Simulation summary

YAlO3, (11-20) film, about 11 Å thick (on the ordered crystal's own axes), with Se for the outermost O by revTPSS -> VBM depth below vacuum 7.11 eV
ScInAlN3 [P3m1], (11-20) surface, 9.4 Å film by PBEsol -> VBM depth below vacuum 4.24 eV
tetragonal ZrO2(100), 3.6-Å-thick slab by PBEsol -> VBM depth below vacuum 6.16 eV
Sr2OS(11-20) [R-3m], 7.9-Å-thick slab by HSE06@PBE -> VBM depth below vacuum 4.96 eV
AlB3N2P2(010) [Cm], 7.6-Å-thick slab by PBEsol -> VBM depth below vacuum 4.85 eV
Cu2Bi2Al2S3Cl8 [P6_3/m], isolated sheet, 1L by PBE+D3(BJ) -> VBM depth below vacuum 6.17 eV
BiSbGa2Te6 [Pm], sheet, 2 layers by r²SCAN (remark: doubtful) -> VBM depth below vacuum 4.86 eV
Al3PSb2 [Imm2], (100) surface, 10.5 Å film by PBEsol+D3 -> VBM depth below vacuum 5.14 eV
rock-salt AgCl [Fm-3m], (001) surface, 14.0 Å film by PBE0@PBE -> VBM depth below vacuum 7.10 eV [experiment: AgCl (Fm-3m): ionisation energy = 6 eV (photoemission threshold)]
CaZrO3 [P3m1], (11-20) surface, 7.1 Å film by PBEsol -> VBM depth below vacuum 4.53 eV
tetradymite-type Sb2SeTe2 [R-3m], isolated sheet, 3 monolayers by PBE+D3(BJ) -> VBM depth below vacuum 4.64 eV
Zr4Se4TeS3, sheet by r²SCAN (remark: doubtful) -> VBM depth below vacuum 5.79 eV
GeSiO4 [P21212], (010) surface, 9.4 Å film by HSE06 -> VBM depth below vacuum 8.73 eV
akimotoite (MgSiO3) [R-3], (10-11) surface, 7.9 Å film by r2SCAN+rVV10 -> VBM depth below vacuum 5.83 eV
moganite (SiO2), (001)-oriented surface, 13.7-Å-thick slab by r²SCAN -> VBM depth below vacuum 7.03 eV [experiment: SiO2 (amorphous): ionisation energy = 9.4 eV]
ferroelectric LiTaO3 [R3c], (11-20) surface, 5.2 Å film by r²SCAN -> VBM depth below vacuum 6.59 eV
zircon-type LuVO4 [I41/amd], (110) surface, 7.4 Å film by PBEsol -> VBM depth below vacuum 7.64 eV
Hg2P3Cl(001) [C2/c], 3.7-Å-thick slab by PBE+D3 -> VBM depth below vacuum 5.31 eV
ordered CdS0.5Se0.5(11-20) [P3m1], 8.4-Å-thick slab by optB86b-vdW -> VBM depth below vacuum 6.08 eV
SrBiS2F, isolated sheet by PBEsol -> VBM depth below vacuum 5.14 eV
Al2TeSe [R3m], sheet, 1 layer by PBE+D3(BJ) (remark: doubtful) -> VBM depth below vacuum 5.18 eV
alpha-Bi2O3 [P21/c], (010) surface, 16.2 Å film by PBE+D4 -> VBM depth below vacuum 5.00 eV
AuPS4(100) [I-4], 16.4-Å-thick slab by PBE -> VBM depth below vacuum 5.68 eV
InGaSSe [R3m], isolated sheet, 4 monolayers by PBE+D3(BJ) (remark: doubtful) -> VBM depth below vacuum 6.13 eV